First-principles data

| Crystal | System | Method | Remark | Result |
|---|---|---|---|---|
| OH-terminated amorphous InGaZnO4 (6.9 OH nm⁻²) | surface O atom (bonded to Ga and In, and to In of the adsorbate; 0.5 Å below the adsorbate-free surface's top heavy atom) beside the adsorbed product of the step O-In(acac)2* + H2O → O-In(OH)(acac)* + Hacac (earlier: In(acac)3 binds at O-H and loses acac as Hacac), adsorption density 0.86 nm⁻² | PBEsol ΔSCF on r²SCAN+rVV10 geometries | its lab check passed, but had no case like this; one small patch, and a learned potential made the glass; the surface is metastable, as it has a lower form; the product may have lower forms | BE(O 1s) relative to E_vac of the surface prior to adsorption (single-line experimental calibration) 534.92 eV; O 1s BE shift from the substrate signal 0.28 eV |
| α-cristobalite SiO2(101) surface with 4.9 single silanol groups per nm² | O atom (in C8H21HfO4; bonded to C and Hf; one of 3 alike) of reacted Hf(OEt)4 (turned into C8H21HfO4 (with H from the slab, on O)), adsorption density 0.61 nm⁻² | r²SCAN ΔSCF on r²SCAN+rVV10 geometries | its lab check passed, but had no case like this; other products may be lower | BE(O 1s) relative to E_vac of the surface prior to adsorption (single-line experimental calibration) 536.17 eV; O 1s BE shift from the substrate signal -1.80 eV; O 1s initial-state shift vs. the substrate line -1.27 eV; screening component of the substrate-referenced oxygen 1s binding-energy shift -0.53 eV |
| hydroxylated α-Al2O3(1-102) (4.1 terminal OH/nm², 4.1 bridging OH/nm²) | surface O atom (bonded to 4 Al; 2.3 Å below the surface's top heavy atom; one of 10 alike) | HSE06 ΔSCF on r²SCAN+rVV10 geometries | - | oxygen 1s ionisation energy referred to the vacuum level and calibrated against one measured line 535.82 eV; O 1s BE shift from the substrate signal 0.06 eV |
| amorphous HfO2 with 6.7 OH per nm² | surface O atom (bonded to H and Hf, and to Zr of the adsorbate; donating an H bond to O; level with the adsorbate-free surface's top heavy atom) beside intact adsorbed ZrCp(NMe2)3, coverage 0.84 per nm² | PBEsol ΔSCF on r²SCAN+rVV10 geometries | its lab check passed, but had no case like this; one small patch, and a learned potential made the glass; a bond of the surface opens | BE(O 1s) relative to E_vac of the surface prior to adsorption (single-line experimental calibration) 535.36 eV; O 1s BE shift from the substrate signal 0.85 eV |